Simulation summary

At the LAK level, ordered In0.5Ga0.5P0.5Sb0.5 [Pm, #6] (remark: doubtful: it includes the strain energy of another functional's geometry) shows a ΔH_mix relative to In2PSb (R3m) and Ga2PSb (R3m) of 23.57 meV/atom.